Within MN12-SX, ScBiO4 (space group Cmmm) (+1% biaxial strain in the (010) plane) is found to have a theoretical smallest direct gap of 1.972 eV and a median ħω of optical transitions of 8.221 eV.
Within HSEsol, CO2 (space group Pa-3) (at 1.5 GPa) is found to have a theoretical smallest direct gap of 8.628 eV.
CaK2Se2 (space group P-3m1) (under biaxial strain of +1.6% in the (10-10) plane, other dimensions fixed) was studied in GGA-PBEsol, where its theoretical smallest direct gap equals 2.103 eV.
ZnS2C2Se6F6 (space group R-3) (at a pressure of 4 GPa) was studied in HSE06+D3(BJ) (remark: doubtful), where its theoretical smallest direct gap equals 0.867 eV.
Within r2SCAN meta-GGA, 2H-LiTaS2 (space group P63/mmc) ([1-100] axis strained uniaxially by -1%) is found to have a theoretical smallest direct gap of 1.756 eV.
Within DD-r2SCANH, MgPbZn4Te6 (space group P3m1) is found to have a theoretical smallest direct gap of 1.951 eV.
Within HSE06 hybrid DFT, CdPb4SSe4 (space group I4/m) is found to have a theoretical smallest direct gap of 1.431 eV.
Rn (space group Im-3m) (at a pressure of 1.5 GPa) was studied in TASK, where its theoretical smallest direct gap equals 7.926 eV.
Within DD-r2SCANH, kyanite (Al2SiO5) (space group P-1) (+2% biaxial strain in the (001) plane, other dimensions held) (remark: doubtful: a label or description may not fit the structure that was computed) is found to have a theoretical smallest direct gap of 9.360 eV. Experiment gives unstrained Al2SiO5 (kyanite, P-1) a band gap of 9.4 eV (300 K, normal-incidence specular reflectance).
MgB2O4 (space group I4/m) was studied in LMBJ, where its theoretical smallest direct gap equals 9.132 eV.
Within HSE06 hybrid DFT, InGaAl3Sb5 (space group Cm) (+1.6% biaxial strain in the (001) plane, other dimensions held) is found to have a theoretical smallest direct gap of 1.119 eV.
SrZrSeO6 (space group P312) (on the lattice of SrZrTeO6) was studied in HSE06 hybrid DFT, where its theoretical smallest direct gap equals 3.630 eV.